Relaxed structures from a DFT study of Ag3Sn (Pmmn); D0a structure, axes b < c < a, in tension along [001]

They can include metastable forms, forms that only their symmetry keeps from distorting, and reference structures, such as a clean host or a free molecule. Many lattices were held, and may come from another functional.

The crystal (Ag3Sn), relaxed in r2SCAN with its tensile strain held at 1% and its other strains free:
{"group": "Pmmn", "origin": 2, "cell": {"a": 4.795, "b": 6.019, "c": 5.242}, "sites": [["Ag", "2b", 0.25, 0.75, 0.6746], ["Ag", "4e", 0.25, 0.5006, 0.1626], ["Sn", "2a", 0.25, 0.25, 0.6678]]}

The crystal (Ag3Sn), relaxed in r2SCAN with its tensile strain held at 2.5% and its other strains free:
{"group": "Pmmn", "origin": 2, "cell": {"a": 4.766, "b": 5.993, "c": 5.32}, "sites": [["Ag", "2b", 0.25, 0.75, 0.6759], ["Ag", "4e", 0.25, 0.5007, 0.161], ["Sn", "2a", 0.25, 0.25, 0.665]]}

The crystal (Ag3Sn), relaxed in r2SCAN with its tensile strain held at 5% and its other strains free:
{"group": "Pmmn", "origin": 2, "cell": {"a": 4.717, "b": 5.957, "c": 5.449}, "sites": [["Ag", "2b", 0.25, 0.75, 0.6791], ["Ag", "4e", 0.25, 0.5009, 0.1588], ["Sn", "2a", 0.25, 0.25, 0.6613]]}

The crystal (Ag3Sn), relaxed in r2SCAN with its tensile strain held at 7.5% and its other strains free:
{"group": "Pmmn", "origin": 2, "cell": {"a": 4.669, "b": 5.924, "c": 5.579}, "sites": [["Ag", "2b", 0.25, 0.75, 0.6838], ["Ag", "4e", 0.25, 0.5014, 0.1568], ["Sn", "2a", 0.25, 0.25, 0.6561]]}

The crystal (Ag3Sn), relaxed in r2SCAN with its tensile strain held at 10% and its other strains free:
{"group": "Pmmn", "origin": 2, "cell": {"a": 4.628, "b": 5.897, "c": 5.709}, "sites": [["Ag", "2b", 0.25, 0.75, 0.6898], ["Ag", "4e", 0.25, 0.5024, 0.1552], ["Sn", "2a", 0.25, 0.25, 0.6504]]}

The crystal (Ag3Sn), relaxed in r2SCAN with its tensile strain held at 12.5% and its other strains free:
{"group": "Pmmn", "origin": 2, "cell": {"a": 4.591, "b": 5.871, "c": 5.839}, "sites": [["Ag", "2b", 0.25, 0.75, 0.6945], ["Ag", "4e", 0.25, 0.5033, 0.153], ["Sn", "2a", 0.25, 0.25, 0.6457]]}

The crystal (Ag3Sn), relaxed in r2SCAN with its tensile strain held at 15% and its other strains free:
{"group": "Pmmn", "origin": 2, "cell": {"a": 4.549, "b": 5.844, "c": 5.968}, "sites": [["Ag", "2b", 0.25, 0.75, 0.7], ["Ag", "4e", 0.25, 0.5044, 0.1507], ["Sn", "2a", 0.25, 0.25, 0.6391]]}

The crystal (Ag3Sn), relaxed in r2SCAN with its tensile strain held at 17.5% and its other strains free:
{"group": "Pmmn", "origin": 2, "cell": {"a": 4.506, "b": 5.826, "c": 6.098}, "sites": [["Ag", "2b", 0.25, 0.75, 0.7032], ["Ag", "4e", 0.25, 0.5053, 0.1482], ["Sn", "2a", 0.25, 0.25, 0.635]]}

The crystal (Ag3Sn), relaxed in r2SCAN with its tensile strain held at 13.75% and its other strains free:
{"group": "Pmmn", "origin": 2, "cell": {"a": 4.57, "b": 5.856, "c": 5.904}, "sites": [["Ag", "2b", 0.25, 0.75, 0.6975], ["Ag", "4e", 0.25, 0.5039, 0.1519], ["Sn", "2a", 0.25, 0.25, 0.6421]]}

The crystal (Ag3Sn), relaxed in r2SCAN with its tensile strain held at 22.5% and its other strains free:
{"group": "Pmmn", "origin": 2, "cell": {"a": 4.412, "b": 5.795, "c": 6.358}, "sites": [["Ag", "2b", 0.25, 0.75, 0.7045], ["Ag", "4e", 0.25, 0.5067, 0.1423], ["Sn", "2a", 0.25, 0.25, 0.6313]]}

The crystal (Ag3Sn), relaxed in r2SCAN with its tensile strain held at 25% and its other strains free:
{"group": "Pmmn", "origin": 2, "cell": {"a": 4.367, "b": 5.775, "c": 6.487}, "sites": [["Ag", "2b", 0.25, 0.75, 0.7046], ["Ag", "4e", 0.25, 0.5069, 0.1397], ["Sn", "2a", 0.25, 0.25, 0.6283]]}

The crystal (Ag3Sn), relaxed in r2SCAN with its tensile strain held at 27.5% and its other strains free:
{"group": "Pmmn", "origin": 2, "cell": {"a": 4.312, "b": 5.766, "c": 6.617}, "sites": [["Ag", "2b", 0.25, 0.75, 0.7024], ["Ag", "4e", 0.25, 0.5071, 0.1378], ["Sn", "2a", 0.25, 0.25, 0.627]]}

The crystal (Ag3Sn), relaxed in r2SCAN with its tensile strain held at 20% and its other strains free:
{"group": "Pmmn", "origin": 2, "cell": {"a": 4.456, "b": 5.815, "c": 6.228}, "sites": [["Ag", "2b", 0.25, 0.75, 0.7044], ["Ag", "4e", 0.25, 0.5062, 0.1452], ["Sn", "2a", 0.25, 0.25, 0.6329]]}

The crystal (Ag3Sn), relaxed in PBEsol with its tensile strain held at 1% and its other strains free:
{"group": "Pmmn", "origin": 2, "cell": {"a": 4.742, "b": 5.93, "c": 5.185}, "sites": [["Ag", "2b", 0.25, 0.75, 0.6745], ["Ag", "4e", 0.25, 0.5009, 0.1624], ["Sn", "2a", 0.25, 0.25, 0.666]]}

The crystal (Ag3Sn), relaxed in PBEsol with its tensile strain held at 2.5% and its other strains free:
{"group": "Pmmn", "origin": 2, "cell": {"a": 4.713, "b": 5.905, "c": 5.262}, "sites": [["Ag", "2b", 0.25, 0.75, 0.6756], ["Ag", "4e", 0.25, 0.501, 0.1611], ["Sn", "2a", 0.25, 0.25, 0.6635]]}

The crystal (Ag3Sn), relaxed in PBEsol with its tensile strain held at 5% and its other strains free:
{"group": "Pmmn", "origin": 2, "cell": {"a": 4.665, "b": 5.869, "c": 5.39}, "sites": [["Ag", "2b", 0.25, 0.75, 0.6788], ["Ag", "4e", 0.25, 0.5011, 0.1591], ["Sn", "2a", 0.25, 0.25, 0.6593]]}

The crystal (Ag3Sn), relaxed in PBEsol with its tensile strain held at 7.5% and its other strains free:
{"group": "Pmmn", "origin": 2, "cell": {"a": 4.616, "b": 5.838, "c": 5.518}, "sites": [["Ag", "2b", 0.25, 0.75, 0.6834], ["Ag", "4e", 0.25, 0.5015, 0.157], ["Sn", "2a", 0.25, 0.25, 0.6539]]}

The crystal (Ag3Sn), relaxed in PBEsol with its tensile strain held at 10% and its other strains free:
{"group": "Pmmn", "origin": 2, "cell": {"a": 4.577, "b": 5.812, "c": 5.647}, "sites": [["Ag", "2b", 0.25, 0.75, 0.6892], ["Ag", "4e", 0.25, 0.5023, 0.1549], ["Sn", "2a", 0.25, 0.25, 0.6475]]}

The crystal (Ag3Sn), relaxed in PBEsol with its tensile strain held at 12.5% and its other strains free:
{"group": "Pmmn", "origin": 2, "cell": {"a": 4.542, "b": 5.783, "c": 5.775}, "sites": [["Ag", "2b", 0.25, 0.75, 0.6952], ["Ag", "4e", 0.25, 0.5033, 0.1527], ["Sn", "2a", 0.25, 0.25, 0.6411]]}

The crystal (Ag3Sn), relaxed in PBEsol with its tensile strain held at 11.25% and its other strains free:
{"group": "Pmmn", "origin": 2, "cell": {"a": 4.559, "b": 5.796, "c": 5.711}, "sites": [["Ag", "2b", 0.25, 0.75, 0.692], ["Ag", "4e", 0.25, 0.5028, 0.1537], ["Sn", "2a", 0.25, 0.25, 0.6443]]}

The crystal (Ag3Sn), relaxed in PBEsol with its tensile strain held at 11.87% and its other strains free:
{"group": "Pmmn", "origin": 2, "cell": {"a": 4.551, "b": 5.789, "c": 5.743}, "sites": [["Ag", "2b", 0.25, 0.75, 0.6934], ["Ag", "4e", 0.25, 0.503, 0.1531], ["Sn", "2a", 0.25, 0.25, 0.6429]]}

The crystal (Ag3Sn), relaxed in PBEsol with its tensile strain held at 15% and its other strains free:
{"group": "Pmmn", "origin": 2, "cell": {"a": 4.502, "b": 5.754, "c": 5.903}, "sites": [["Ag", "2b", 0.25, 0.75, 0.7], ["Ag", "4e", 0.25, 0.504, 0.1499], ["Sn", "2a", 0.25, 0.25, 0.6343]]}

The crystal (Ag3Sn), relaxed in PBEsol with its tensile strain held at 13.75% and its other strains free:
{"group": "Pmmn", "origin": 2, "cell": {"a": 4.522, "b": 5.767, "c": 5.839}, "sites": [["Ag", "2b", 0.25, 0.75, 0.6976], ["Ag", "4e", 0.25, 0.5037, 0.1512], ["Sn", "2a", 0.25, 0.25, 0.6377]]}

The crystal (Ag3Sn), relaxed in PBEsol with its tensile strain held at 20% and its other strains free:
{"group": "Pmmn", "origin": 2, "cell": {"a": 4.413, "b": 5.721, "c": 6.16}, "sites": [["Ag", "2b", 0.25, 0.75, 0.7059], ["Ag", "4e", 0.25, 0.5056, 0.1447], ["Sn", "2a", 0.25, 0.25, 0.6259]]}

The crystal (Ag3Sn), relaxed in PBEsol with its tensile strain held at 22.5% and its other strains free:
{"group": "Pmmn", "origin": 2, "cell": {"a": 4.367, "b": 5.702, "c": 6.288}, "sites": [["Ag", "2b", 0.25, 0.75, 0.7073], ["Ag", "4e", 0.25, 0.5062, 0.1417], ["Sn", "2a", 0.25, 0.25, 0.6223]]}

The crystal (Ag3Sn), relaxed in PBEsol with its tensile strain held at 17.5% and its other strains free:
{"group": "Pmmn", "origin": 2, "cell": {"a": 4.457, "b": 5.737, "c": 6.032}, "sites": [["Ag", "2b", 0.25, 0.75, 0.7032], ["Ag", "4e", 0.25, 0.505, 0.1474], ["Sn", "2a", 0.25, 0.25, 0.6295]]}

The crystal (Ag3Sn), relaxed in PBEsol with its tensile strain held at 25% and its other strains free:
{"group": "Pmmn", "origin": 2, "cell": {"a": 4.325, "b": 5.682, "c": 6.417}, "sites": [["Ag", "2b", 0.25, 0.75, 0.7081], ["Ag", "4e", 0.25, 0.5066, 0.139], ["Sn", "2a", 0.25, 0.25, 0.6184]]}

The crystal (Ag3Sn), relaxed in PBEsol with its tensile strain held at 27.5% and its other strains free:
{"group": "Pmmn", "origin": 2, "cell": {"a": 4.282, "b": 5.658, "c": 6.545}, "sites": [["Ag", "2b", 0.25, 0.75, 0.7076], ["Ag", "4e", 0.25, 0.5067, 0.1368], ["Sn", "2a", 0.25, 0.25, 0.6144]]}

The crystal (Ag3Sn), relaxed in PBEsol with its tensile strain held at 18.55% and its other strains free:
{"group": "Pmmn", "origin": 2, "cell": {"a": 4.439, "b": 5.731, "c": 6.086}, "sites": [["Ag", "2b", 0.25, 0.75, 0.7043], ["Ag", "4e", 0.25, 0.5052, 0.1462], ["Sn", "2a", 0.25, 0.25, 0.628]]}

The crystal (Ag3Sn), relaxed in RPBE with its tensile strain held at 1% and its other strains free:
{"group": "Pmmn", "origin": 2, "cell": {"a": 4.917, "b": 6.16, "c": 5.366}, "sites": [["Ag", "2b", 0.25, 0.75, 0.6751], ["Ag", "4e", 0.25, 0.5007, 0.1634], ["Sn", "2a", 0.25, 0.25, 0.6667]]}

The crystal (Ag3Sn), relaxed in RPBE with its tensile strain held at 2.5% and its other strains free:
{"group": "Pmmn", "origin": 2, "cell": {"a": 4.891, "b": 6.133, "c": 5.446}, "sites": [["Ag", "2b", 0.25, 0.75, 0.6771], ["Ag", "4e", 0.25, 0.5007, 0.1619], ["Sn", "2a", 0.25, 0.25, 0.6637]]}

The crystal (Ag3Sn), relaxed in RPBE with its tensile strain held at 5% and its other strains free:
{"group": "Pmmn", "origin": 2, "cell": {"a": 4.846, "b": 6.09, "c": 5.579}, "sites": [["Ag", "2b", 0.25, 0.75, 0.6807], ["Ag", "4e", 0.25, 0.5009, 0.1596], ["Sn", "2a", 0.25, 0.25, 0.6587]]}

The crystal (Ag3Sn), relaxed in RPBE with its tensile strain held at 7.5% and its other strains free:
{"group": "Pmmn", "origin": 2, "cell": {"a": 4.799, "b": 6.053, "c": 5.712}, "sites": [["Ag", "2b", 0.25, 0.75, 0.6876], ["Ag", "4e", 0.25, 0.5016, 0.1579], ["Sn", "2a", 0.25, 0.25, 0.6516]]}

The crystal (Ag3Sn), relaxed in RPBE with its tensile strain held at 10% and its other strains free:
{"group": "Pmmn", "origin": 2, "cell": {"a": 4.761, "b": 6.021, "c": 5.844}, "sites": [["Ag", "2b", 0.25, 0.75, 0.6939], ["Ag", "4e", 0.25, 0.5025, 0.1564], ["Sn", "2a", 0.25, 0.25, 0.6451]]}

The crystal (Ag3Sn), relaxed in RPBE with its tensile strain held at 12.5% and its other strains free:
{"group": "Pmmn", "origin": 2, "cell": {"a": 4.726, "b": 5.99, "c": 5.977}, "sites": [["Ag", "2b", 0.25, 0.75, 0.6993], ["Ag", "4e", 0.25, 0.5035, 0.1545], ["Sn", "2a", 0.25, 0.25, 0.6391]]}

The crystal (Ag3Sn), relaxed in RPBE with its tensile strain held at 15% and its other strains free:
{"group": "Pmmn", "origin": 2, "cell": {"a": 4.688, "b": 5.96, "c": 6.11}, "sites": [["Ag", "2b", 0.25, 0.75, 0.7041], ["Ag", "4e", 0.25, 0.5044, 0.1517], ["Sn", "2a", 0.25, 0.25, 0.6322]]}

The crystal (Ag3Sn), relaxed in RPBE with its tensile strain held at 17.5% and its other strains free:
{"group": "Pmmn", "origin": 2, "cell": {"a": 4.644, "b": 5.943, "c": 6.243}, "sites": [["Ag", "2b", 0.25, 0.75, 0.7081], ["Ag", "4e", 0.25, 0.5054, 0.1492], ["Sn", "2a", 0.25, 0.25, 0.6272]]}

The crystal (Ag3Sn), relaxed in RPBE with its tensile strain held at 20% and its other strains free:
{"group": "Pmmn", "origin": 2, "cell": {"a": 4.601, "b": 5.927, "c": 6.376}, "sites": [["Ag", "2b", 0.25, 0.75, 0.7105], ["Ag", "4e", 0.25, 0.5063, 0.1468], ["Sn", "2a", 0.25, 0.25, 0.6239]]}

The crystal (Ag3Sn), relaxed in RPBE with its tensile strain held at 25% and its other strains free:
{"group": "Pmmn", "origin": 2, "cell": {"a": 4.515, "b": 5.879, "c": 6.641}, "sites": [["Ag", "2b", 0.25, 0.75, 0.711], ["Ag", "4e", 0.25, 0.5068, 0.1405], ["Sn", "2a", 0.25, 0.25, 0.6175]]}

The crystal (Ag3Sn), relaxed in RPBE with its tensile strain held at 27.5% and its other strains free:
{"group": "Pmmn", "origin": 2, "cell": {"a": 4.468, "b": 5.864, "c": 6.774}, "sites": [["Ag", "2b", 0.25, 0.75, 0.7099], ["Ag", "4e", 0.25, 0.5071, 0.138], ["Sn", "2a", 0.25, 0.25, 0.6149]]}

The crystal (Ag3Sn), relaxed in RPBE with its tensile strain held at 30% and its other strains free:
{"group": "Pmmn", "origin": 2, "cell": {"a": 4.401, "b": 5.861, "c": 6.907}, "sites": [["Ag", "2b", 0.25, 0.75, 0.7067], ["Ag", "4e", 0.25, 0.5074, 0.1362], ["Sn", "2a", 0.25, 0.25, 0.6142]]}

The crystal (Ag3Sn), relaxed in RPBE with its tensile strain held at 22.5% and its other strains free:
{"group": "Pmmn", "origin": 2, "cell": {"a": 4.559, "b": 5.904, "c": 6.509}, "sites": [["Ag", "2b", 0.25, 0.75, 0.7106], ["Ag", "4e", 0.25, 0.5065, 0.1435], ["Sn", "2a", 0.25, 0.25, 0.6219]]}
